Computed values

Compound; Symmetry; Case; Functional; Remark; Formation energy [eV/atom]; observed
Ba2PdGa2 intermetallic; C2/m; -; PET-MAD-S 1.6 (machine-learned potential); -; -0.60; -
magnesium vanadium iodide (Mg2VI6); C2/m; isolated sheet, 1 ML; r²SCAN+D3(BJ); -; -1.28; -
scandium gallium telluride (Sc5GaTe4); I4/m; -; DFT-LDA; doubtful: it includes the strain energy of another functional's geometry; -1.11; -
tantalum gold carbide (Ta4AuC3); P6_3/mmc; -; PET-OMAD-S (machine-learned potential); -; -0.63; -
La2ZnIn; P4/mmm; -; vdW-DF2; doubtful: it includes the strain energy of another functional's geometry; -0.40; -
In6PSb5; C2/m; -; r2SCAN meta-GGA; -; -0.04; -
MgPdAu6 intermetallic; I4/mmm; -; BEEF-vdW; doubtful: it includes the strain energy of another functional's geometry; -0.22; -
tantalum vanadium gallium carbide (TaV3Ga2C2); P3m1; -; TM; doubtful: it includes the strain energy of another functional's geometry; -0.60; -
CaTaNbRu3 intermetallic; I4/mmm; -; mBEEF; -; -0.28; -
La6PS5; C2/m; -; HSE06 hybrid DFT; doubtful: it includes the strain energy of another functional's geometry; -2.30; -
niobium manganese silicide (Nb2Mn3Si); P6_3/mmc; -; PET-OMat-S (machine-learned potential); -; -0.43; -
NbCo3 intermetallic; Pmmn; -; DFT (PBEsol); -; -0.16; NbCo3 (phase not stated): formation enthalpy = -14.1 kcal/mol (298 K)
Li4Nb4S7O; Cm; -; r2SCAN meta-GGA; -; -1.58; -
IrSiTe; P2_1/c; -; DFT (PBEsol); -; -0.54; -
calcium magnesium molybdenum oxide (Ca2MgMoO6); Fm-3m; -; DFT-LDA; -; -3.04; -
titanium sulfide (TiS5); Cmcm; -; HSE06+D3(BJ); -; -0.78; -
Zr4Se3Te5; Pm; sheet, 1 layer; MS0; doubtful: it includes the strain energy of another functional's geometry; -1.10; -
WReS3Se; Cm; isolated sheet, 1 ML; rVV10; -; -0.43; -
LuY2FeCo8 intermetallic; R3m; -; SevenNet-0 (machine-learned potential); -; -0.21; -
Al3In9P2Sb10; Cm; -; MACE-MPA-0+D3(BJ) (machine-learned potential); -; -0.08; -
cesium lead indium chloride (CsPbInCl6); P312; -; r²SCAN+rVV10; -; -1.65; -
Ti4W4Co4NiPt3; Immm; -; optPBE-vdW; -; -0.27; -
indium bismuth telluride (InBiTe2); R-3m; -; DFT (PBEsol); -; -0.23; -
lanthanum yttrium gallium nitride (LaY2Ga3N6); C2; -; PET-OMAD-S (machine-learned potential); -; -0.97; -
ordered Mg0.4Zn0.6S0.6Te0.4; R3m; -; DFT (PBEsol); -; -0.84; -
Ca3CuN2O; P4/mmm; -; DFT (PBEsol); -; -1.33; -
La3NdTe4Cl4; I4mm; -; DFT (PBEsol); -; -1.98; -
ordered Cd0.2Hg0.8S0.5Se0.5; Cm; -; TM; doubtful: it includes the strain energy of another functional's geometry; -0.20; -
NaCuP6O16; C2/m; -; HSE06 hybrid DFT; -; -2.06; -
TiAlBrCl5; P1; -; MACE-MPA-0 (machine-learned potential); -; -1.50; -
Ba2CN2Br2; C2/m; -; DFT-LDA; doubtful: it includes the strain energy of another functional's geometry; -1.68; -
indium gold antimonide (InAu2Sb); P4/mmm; -; PBEsol+D3(BJ); doubtful: it includes the strain energy of another functional's geometry; -0.04; -